DFT results

HISS gives the H-decorated O vacancy close to the interface of SiO2 on Si(001) (1.1 Å from interface 1 on the amorphous SiO2 side) (remark: one site in one model; not checked against measurements) an energy gain on capture of a free H atom (positive if bound) without change of the charge state +1 of 4.24 eV, an energy gain on capture of a free H atom (positive if bound) without change of the charge state 0 of 0.91 eV, a H binding energy with respect to the isolated atom, Fermi energy at the valence-band edge of Si (positive if binding is favourable) of 2.46 eV, a binding energy relative to an isolated H atom with the Fermi level at Si midgap (positive = bound) of 1.76 eV and a binding energy relative to an isolated H atom with the Fermi level at the Si conduction band minimum (positive = bound) of 1.05 eV.

r²SCAN+rVV10 gives Zn on In's site beside a vacancy of Se in free-standing monolayer InSe (remark: not checked against measurements) a binding energy (neutral defects, energy released on pairing) of 0.39 eV.

PBE0-D3(BJ)//ωB97X-D3(BJ) gives the entrance-channel complex of the gas-phase WOF4 + SiCl(CH3)3 → WOClF3 + SiF(CH3)3 exchange reaction (in the singlet electronic state) (remark: not checked against measurements) a H(298 K) − ΣH(free reactants, 298 K) of -41.3 kJ/mol.

HSE06 on r²SCAN geometries gives an O atom (bonded to 2 In, 1 Ga and 1 Zn; 2.90 Å from the defect) at interstitial H (charge -1; as a hydroxyl; nearest metals Ga at 2.4 Å, In at 2.5 Å, Ga at 2.5 Å, Zn at 2.6 Å and Zn at 2.6 Å) in amorphous indium gallium zinc oxide with an atomic ratio of In:Ga:Zn = 5:1:6 (remark: such values missed their lab check; a learned potential made the glass; it may ionize in a larger cell; metals trap two of the electrons, and in HSE06 such forms are almost never as stable as charge +1; includes a lasting rearrangement of the glass) a ¹⁷O NMR quadrupolar coupling parameter C_Q of -1.89 MHz.